Calculated properties

## ordered Si0.5Sn0.5 [R-3m, no. 166], (0001) surface, hydrogen-terminated film, 6.9 Å thick
HSE06@PBE results
ionization potential: 4.97 eV

## ThTe2I2 [C2/m], sheet, 2 layers
HSE06 results
ionization potential: 5.92 eV

## ordered GeS0.5Se0.25Te0.25 [Cm, no. 8], (010) surface, 5.9 Å thick layer
PBE results
ionization potential: 4.91 eV

## ordered Ge0.5Si0.5O2 [C2221, no. 20], (110) surface, 15.2 Å thick layer
PBE results
ionization potential: 8.24 eV

## As2Ga3Sb [Imm2, no. 44], (010) surface, 12.3 Å thick layer
PBEsol results
ionization potential: 4.55 eV

## ordered Ga0.2Al0.8As [Imm2, no. 44], (100) surface, 4.0 Å thick layer
HSE06@PBE results
ionization potential: 5.98 eV

## HfTiO4 [C2/m], (001) surface, 19.4 Å film
PBEsol results
ionization potential: 6.75 eV

## Bi2SSe2 [R-3m, no. 166], ultrathin sheet, 2 layers thick
r2SCAN+rVV10 results
ionization potential: 5.93 eV

## Ga3Al2AsSb4 [Imm2], (100) surface, 6.4 Å film
HSE06 results
ionization potential: 5.13 eV

## GST124 [R3m, no. 160], ultrathin sheet, 1 ML
HSE03 results
remark: doubtful
ionization potential: 4.74 eV

## PtS2 [P-3m1], sheet, 2 layers
LDA results
ionization potential: 5.71 eV

## anti-K2NiF4-type As2Ca4O, (100) surface, 11.2 Å thick layer
r2SCAN+rVV10 results
ionization potential: 2.98 eV

## AsGaIn2P2 [Imm2, no. 44], (010) surface, 6.1 Å thick layer
HSE06@PBE results
ionization potential: 5.28 eV

## Hf2ZrS6, sheet
PBEsol results
ionization potential: 6.34 eV

## wurtzite magnesium selenide [P63mc, no. 186], (11-20) surface, 4.2 Å thick layer
r²SCAN results
ionization potential: 6.67 eV

## ordered AlAs0.8Sb0.2 [I-4m2, no. 119], (100) surface, 4.1 Å thick layer
PBEsol results
ionization potential: 5.08 eV

## Ga6S3SeTe2, ultrathin sheet
r²SCAN results
remark: doubtful
ionization potential: 6.03 eV

## Hf2Se6Zr [C2/m, no. 12], ultrathin sheet, 2 layers thick
PBE+D3(BJ) results
ionization potential: 5.46 eV

## ordered ZnS0.5Se0.25Te0.25 [Cm, no. 8], (010) surface, 8.1 Å thick layer
PBE results
ionization potential: 5.72 eV

## silica [Cc, no. 9], (010) surface, 8.8 Å thick layer
PBE results
ionization potential: 6.60 eV
measured: SiO2 (amorphous): ionisation energy 9.4 eV

## chalcopyrite CuInS2 [I-42d], (110) surface, 3.9 Å film
PBE results
ionization potential: 5.43 eV
measured: CuInS2 (I-42d): ionisation energy 5.05 eV

## PtSe4Sn [P2/c, no. 13], ultrathin sheet, 1 ML
HSE06 results
ionization potential: 6.44 eV

## MoSSe [P-3m1, no. 164], ultrathin sheet, 1 ML
revPBE results
remark: doubtful
ionization potential: 5.12 eV

## ordered Ga0.75Al0.25As [Cm, no. 8], (010) surface, 6.1 Å thick layer
PBE results
ionization potential: 5.35 eV

## MoS6W2 [Cm, no. 8], ultrathin sheet, 1 ML
HSE06@PBE results
ionization potential: 5.97 eV

## α-lithium aluminate [R-3m, no. 166], (11-20) surface, 7.1 Å thick layer
PBE results
ionization potential: 5.68 eV

## Al2Ga2O8Si [C2/m, no. 12], (001) surface, 22.5 Å thick layer
PBE results
ionization potential: 6.63 eV

## rutile tin dioxide, (100) surface, 7.2 Å thick layer
HSE06@PBE results
ionization potential: 9.16 eV
measured: SnO2 (P42/mnm): ionisation energy 7.9 eV

## Pt3S4Se2, ultrathin sheet
PW91 results
ionization potential: 6.13 eV

## Cd3S2Se [Imm2, no. 44], (100) surface, 8.4 Å thick layer
PBEsol results
ionization potential: 5.90 eV

## monoclinic HfO2 [P21/c], (010) surface, 10.3 Å film
r²SCAN results
ionization potential: 3.77 eV

## Al5GaN6 [P31m], (10-10) surface, 14.1 Å film
PBEsol results
ionization potential: 5.90 eV